Computed values

[transition-state theory on HSE06-D3(BJ)//r2SCAN+rVV10 with a ωB97M-V cluster correction] (101)-oriented alpha-cristobalite SiO₂ with a silanol number of 4.9 OH/nm2 (all single silanols), reaction OH* + phenol → OPh* + H2O (surface group's replacement), in-plane supercell area of 1.63 nm² (remark: not checked against measurements): base-10 log of the elementary-step rate constant, in s⁻¹, from the adsorbed initial state at 400 °C = 0.7